Simulation summary

Calculations on ScBiRu2O6 (R3) with rVV10 (remark: doubtful: the average over energy may be far from the value at the Fermi level itself, and can even change the other way) yield a density of states within about 0.4 eV of the Fermi energy of 0.683 states/eV per atom.